Calculated properties

Task: estimate the ωB97M-V//r2SCAN+rVV10 result for the etch step (*Ge)3GeBr + H2O(g) → (*Ge)2GeBr(OH) + *GeH (H2O breaking the Ge-Ge back bond) on (111) surface of germanium with one H atop every top-layer Ge atom (surface unit cell of 1.25 nm²) (remark: not checked against measurements).
Answer: adsorption energy of the unreacted molecule (negative = exothermic) -0.20 eV and reaction energy from the separated reactants to the product 0.90 eV